First-principles data

Si (Fd-3m), primary knock-on silicon atom, bonded to 4 Si, 144-atom cell at 0 K, kicked about 3° off [221], 19° from pointing at a bonded neighbour, on a line that passes 0.8 Å from the Si atom 2.2 Å ahead / r²SCAN molecular dynamics (remark: not checked against measurements; may be too low, as the damage wasn't relaxed) / minimum recoil energy to leave any persistent lattice defect: 15.0 eV / threshold displacement energy for Frenkel pair formation (not necessarily involving the struck atom): 15.0 eV
Si3N4, recoiling N atom, β-Si3N4 structure, on a threefold axis, bonded to 3 Si, 182-atom cell at 0 K, kicked along [-0.73 0.22 0.51 1], 40° from pointing at a bonded neighbour, on a line that passes 0.4 Å from the Si atom 4.3 Å ahead / r²SCAN molecular dynamics (remark: not checked against measurements) / minimum recoil energy to leave any persistent lattice defect: 15.0 eV / threshold displacement energy for Frenkel pair formation (not necessarily involving the struck atom): 31.1 eV